Simulation summary

BaVGe3O9 in P-6c2
functional: PBE+U
largest atomic spin magnetic moment: 1.000 μB

Cs3Mn2F7 in I4/mmm
functional: PBE+U
largest atomic spin magnetic moment: 4.670 μB

CdCl2-type NiCl2 in R-3m, +1% biaxial strain in the (0001) plane
functional: LDA (VWN)
largest atomic spin magnetic moment: 1.417 μB
experiment: unstrained NiCl2 (CdCl2 type, R-3m): ordered moment 2.11 μB (for Ni)

Sr3CdIrO6 in R-3c, +1.6% biaxial strain in the (0001) plane
functional: DFT-LDA
largest atomic spin magnetic moment: 0.341 μB
average in-plane stress (σ_xx + σ_yy)/2 (tensile > 0): 3.421 GPa

K3Fe2CoF9 in P4/mmm
functional: r2SCAN meta-GGA
largest atomic spin magnetic moment: 3.750 μB

MgNiTi2O6 in R3, at 7.5 GPa
functional: r2SCAN meta-GGA
largest atomic spin magnetic moment: 1.616 μB

Cr4Co3AgO12 in Im-3
functional: r2SCAN meta-GGA
largest atomic spin magnetic moment: 2.650 μB

NiClI, atomically thin sheet, -1% biaxial strain in its plane
functional: HSE03
largest atomic spin magnetic moment: 1.489 μB

VSe (vanadium monoselenide) in Cmcm
functional: DFT (PBE)
largest atomic spin magnetic moment: 2.044 μB

Lu2Mn2O7 in Fd-3m
functional: r2SCAN meta-GGA
largest atomic spin magnetic moment: 2.960 μB

MgCd2CoO4 in Cm, -4.5% uniaxial strain along [001]
functional: optB86b-vdW+U
largest atomic spin magnetic moment: 2.655 μB

MgMnF4 in Cmmm, on the lattice of MgCoF4
functional: DFT (PBEsol)
largest atomic spin magnetic moment: 4.552 μB

BiFe2SbO6 in Cm, +2% biaxial strain in the (100) plane
functional: DFT (PBE)
largest atomic spin magnetic moment: 3.936 μB
strain-induced change in total energy: 3.666 meV atom⁻¹
average in-plane stress (σ_xx + σ_yy)/2 (tensile > 0): 2.293 GPa

TlMnF4 in P-43m
functional: DFT (PBEsol)
largest atomic spin magnetic moment: 3.634 μB
experiment: TlMnF4 (phase not stated): ordered moment 3.13 μB (for Mn, 1.34 K, neutron powder diffraction)

MgCdV2O7 in Ima2
functional: r2SCAN meta-GGA
largest atomic spin magnetic moment: 0.000 μB

La2RuAlO6 in P4/mmm
functional: r2SCAN meta-GGA
remark: doubtful
largest atomic spin magnetic moment: 0.757 μB